Q: What does PBEsol give for B2 ScRu [Pm-3m]?
A: The logarithmically averaged phonon energy ħω_log is 18.4 meV, the London magnetic penetration depth of the defect-free crystal is 31 nm, the ξ0 (clean limit) is 1625 nm and the product λ⟨ω²⟩ of EPC constant and mean square phonon frequency is 172 meV².

Q: What does PBEsol give for BaCu2Ge2 [I4/mmm]?
A: The logarithmically averaged phonon energy ħω_log is 9.9 meV, the London magnetic penetration depth of the defect-free crystal is 46 nm, the ξ0 (clean limit) is 1101 nm and the product λ⟨ω²⟩ of EPC constant and mean square phonon frequency is 87 meV².

Task: estimate the PBEsol result for NaSrAu4 [F-43m].
Answer: logarithmically averaged phonon energy ħω_log 7.8 meV and product λ⟨ω²⟩ of EPC constant and mean square phonon frequency 29 meV²

Q: What does PBEsol give for La2C2S [C2/m]?
A: The logarithmically averaged phonon energy ħω_log is 17.2 meV, the London magnetic penetration depth of the defect-free crystal is 58 nm, the ξ0 (clean limit) is 163 nm, the superconducting gap variation over the Fermi surface is 55 % and the product λ⟨ω²⟩ of EPC constant and mean square phonon frequency is 1003 meV².

Q: What does PBEsol give for LiZn6Al [Fm-3m]?
A: The logarithmically averaged phonon energy ħω_log is 13.4 meV, the London magnetic penetration depth of the defect-free crystal is 27 nm, the ξ0 (clean limit) is 1252 nm and the product λ⟨ω²⟩ of EPC constant and mean square phonon frequency is 170 meV².

Q: What does PBEsol give for CuAl4 [P4/mcc]?
A: The logarithmically averaged phonon energy ħω_log is 12.6 meV, the London magnetic penetration depth of the defect-free crystal is 29 nm, the ξ0 (clean limit) is 308 nm, the superconducting gap variation over the Fermi surface is 37 % and the product λ⟨ω²⟩ of EPC constant and mean square phonon frequency is 277 meV².

Task: estimate the PBEsol result for TaAs2S2 [R3m].
Answer: logarithmically averaged phonon energy ħω_log 13.2 meV, London magnetic penetration depth of the defect-free crystal 80 nm, ξ0 (clean limit) 56 nm, superconducting gap variation over the Fermi surface 129 % and product λ⟨ω²⟩ of EPC constant and mean square phonon frequency 309 meV²

Task: estimate the PBEsol result for Sc3SnN [Pm-3m].
Answer: logarithmically averaged phonon energy ħω_log 24.9 meV, London magnetic penetration depth of the defect-free crystal 65 nm, ξ0 (clean limit) 1928 nm and product λ⟨ω²⟩ of EPC constant and mean square phonon frequency 336 meV²

Q: What does PBEsol give for ThSi2 [P6/mmm]?
A: The logarithmically averaged phonon energy ħω_log is 20.5 meV, the London magnetic penetration depth of the defect-free crystal is 43 nm, the ξ0 (clean limit) is 3427 nm and the product λ⟨ω²⟩ of EPC constant and mean square phonon frequency is 334 meV².

Q: What does PBEsol give for AuTl2 [I4/mcm]?
A: The logarithmically averaged phonon energy ħω_log is 4.2 meV, the London magnetic penetration depth of the defect-free crystal is 48 nm, the ξ0 (clean limit) is 314 nm, the superconducting gap variation over the Fermi surface is 19 % and the product λ⟨ω²⟩ of EPC constant and mean square phonon frequency is 26 meV².

Q: What does PBEsol give for ThNb2Si2C [P4/mmm]?
A: The logarithmically averaged phonon energy ħω_log is 21.8 meV, the London magnetic penetration depth of the defect-free crystal is 91 nm, the ξ0 (clean limit) is 315 nm, the superconducting gap variation over the Fermi surface is 57 % and the product λ⟨ω²⟩ of EPC constant and mean square phonon frequency is 431 meV².

Task: estimate the r2SCAN result for D022 HfGa3 [I4/mmm].
Answer: logarithmically averaged phonon energy ħω_log 14.3 meV and λ⟨ω²⟩ (r2SCAN) 81 meV²

Q: What does PBEsol give for NaRa [Pm-3m]?
A: The logarithmically averaged phonon energy ħω_log is 4.3 meV and the product λ⟨ω²⟩ of EPC constant and mean square phonon frequency is 13 meV².

Task: estimate the PBEsol result for Zr6OsPb2 [P-62m].
Answer: logarithmically averaged phonon energy ħω_log 9.9 meV, London magnetic penetration depth of the defect-free crystal 83 nm, ξ0 (clean limit) 21 nm, superconducting gap variation over the Fermi surface 38 % and product λ⟨ω²⟩ of EPC constant and mean square phonon frequency 179 meV²

Task: estimate the PBEsol result for Ti4GaN2H [P3m1].
Answer: logarithmically averaged phonon energy ħω_log 30.6 meV and product λ⟨ω²⟩ of EPC constant and mean square phonon frequency 538 meV²

Q: What does PBEsol give for PtTeSe [P3m1]?
A: The logarithmically averaged phonon energy ħω_log is 13.5 meV and the product λ⟨ω²⟩ of EPC constant and mean square phonon frequency is 74 meV².

Q: What does PBEsol give for pyrite-type rhodium diselenide?
A: The logarithmically averaged phonon energy ħω_log is 13.7 meV, the London magnetic penetration depth of the defect-free crystal is 68 nm, the ξ0 (clean limit) is 26 nm, the superconducting gap variation over the Fermi surface is 73 % and the product λ⟨ω²⟩ of EPC constant and mean square phonon frequency is 267 meV².

Task: estimate the PBEsol result for CaLa3H2 [R-3m].
Answer: logarithmically averaged phonon energy ħω_log 8.3 meV, London magnetic penetration depth of the defect-free crystal 83 nm, ξ0 (clean limit) 40 nm, superconducting gap variation over the Fermi surface 39 % and product λ⟨ω²⟩ of EPC constant and mean square phonon frequency 469 meV²

Task: estimate the PBEsol result for MgGa2 [Cmcm].
Answer: logarithmically averaged phonon energy ħω_log 8.7 meV, London magnetic penetration depth of the defect-free crystal 31 nm, ξ0 (clean limit) 153 nm, superconducting gap variation over the Fermi surface 26 % and product λ⟨ω²⟩ of EPC constant and mean square phonon frequency 138 meV²

Task: estimate the PBEsol result for Th3Si4 [P-4m2].
Answer: logarithmically averaged phonon energy ħω_log 16.6 meV, London magnetic penetration depth of the defect-free crystal 69 nm, ξ0 (clean limit) 151 nm, superconducting gap variation over the Fermi surface 57 % and product λ⟨ω²⟩ of EPC constant and mean square phonon frequency 283 meV²

Task: estimate the PBEsol result for Pa2O2N [P-3m1].
Answer: logarithmically averaged phonon energy ħω_log 23.6 meV and product λ⟨ω²⟩ of EPC constant and mean square phonon frequency 319 meV²

Q: What does PBEsol give for BaAg2 [Imma]?
A: The logarithmically averaged phonon energy ħω_log is 8.2 meV and the product λ⟨ω²⟩ of EPC constant and mean square phonon frequency is 17 meV².

Task: estimate the PBEsol result for rhodium ditelluride [Pnnm].
Answer: logarithmically averaged phonon energy ħω_log 12.1 meV, London magnetic penetration depth of the defect-free crystal 61 nm, ξ0 (clean limit) 115 nm, superconducting gap variation over the Fermi surface 46 % and product λ⟨ω²⟩ of EPC constant and mean square phonon frequency 139 meV²

Task: estimate the PBEsol result for Pt7Al [P4/mmm].
Answer: logarithmically averaged phonon energy ħω_log 11.4 meV, London magnetic penetration depth of the defect-free crystal 48 nm, ξ0 (clean limit) 403 nm and product λ⟨ω²⟩ of EPC constant and mean square phonon frequency 96 meV²

Q: What does PBEsol give for RaAgAu [P63/mmc]?
A: The logarithmically averaged phonon energy ħω_log is 6.2 meV and the product λ⟨ω²⟩ of EPC constant and mean square phonon frequency is 13 meV².

Q: What does PBEsol give for AcTh2 [I4/mmm]?
A: The logarithmically averaged phonon energy ħω_log is 7.4 meV, the London magnetic penetration depth of the defect-free crystal is 48 nm, the ξ0 (clean limit) is 52 nm, the superconducting gap variation over the Fermi surface is 24 % and the product λ⟨ω²⟩ of EPC constant and mean square phonon frequency is 69 meV².

Task: estimate the PBEsol result for HfBeB [Pmmm].
Answer: logarithmically averaged phonon energy ħω_log 31.2 meV, London magnetic penetration depth of the defect-free crystal 44 nm, ξ0 (clean limit) 384 nm, superconducting gap variation over the Fermi surface 44 % and product λ⟨ω²⟩ of EPC constant and mean square phonon frequency 1084 meV²

Q: What does PBEsol give for TiReTc2 [Fm-3m]?
A: The logarithmically averaged phonon energy ħω_log is 17.7 meV, the London magnetic penetration depth of the defect-free crystal is 52 nm, the ξ0 (clean limit) is 39 nm, the superconducting gap variation over the Fermi surface is 51 % and the product λ⟨ω²⟩ of EPC constant and mean square phonon frequency is 334 meV².

Q: What does PBEsol give for Zr2CI2 [P-3m1]?
A: The logarithmically averaged phonon energy ħω_log is 19.9 meV and the product λ⟨ω²⟩ of EPC constant and mean square phonon frequency is 96 meV².

Q: What does r2SCAN give for Sr2RhH6 [Fm-3m]?
A: The logarithmically averaged phonon energy ħω_log is 49.7 meV and the λ⟨ω²⟩ (r2SCAN) is 2492 meV².

Q: What does PBEsol give for Li5InB4 [P2/m]?
A: The logarithmically averaged phonon energy ħω_log is 31.3 meV, the London magnetic penetration depth of the defect-free crystal is 50 nm, the ξ0 (clean limit) is 455 nm, the superconducting gap variation over the Fermi surface is 252 % and the product λ⟨ω²⟩ of EPC constant and mean square phonon frequency is 1550 meV².

Task: estimate the r2SCAN result for AgCdAl8 [R3m].
Answer: logarithmically averaged phonon energy ħω_log 22.5 meV, defect-free London length λL with the r2SCAN functional 28 nm, ξ0 (clean limit, r2SCAN) 7878 nm and λ⟨ω²⟩ (r2SCAN) 279 meV²